hydroxylated m-HfO<sub>2</sub>(-111) surface (OH coverage: 2.3 nm⁻² terminal, 2.3 nm⁻² bridging), band of the symmetric C-H stretch of CH2 bonded to C and S (one mode per cell) at the reacting site after the step OH* + EtSH → SEt* + H2O, in-plane cell area of 1.3 nm²
functional: r2SCAN+rVV10
remark: such values missed their lab check in r2SCAN+rVV10; the product may have lower forms
vibrational frequency in the harmonic approximation: 3041 cm⁻¹
Morse-estimated fundamental ν<sub>01</sub>: 2912 cm⁻¹
ω<sub>harm</sub> (D in place of H): 2212 cm⁻¹

amorphous SiO<sub>2</sub> with a surface OH density of 4.1 nm⁻², band of the O-H stretch of weakly hydrogen-bonded OH bonded to Si (one mode per cell) at the reacting site after the step O-H* + Si2Cl6 → O-Si(SiCl3)Cl2* + HCl (SiCl3 = trichlorosilyl), in-plane cell area of 1.5 nm²
functional: rev-vdW-DF2
remark: such values missed their lab check in r2SCAN+rVV10; one small patch, and a learned potential made the glass; the product may have lower forms
vibrational frequency in the harmonic approximation: 3560 cm⁻¹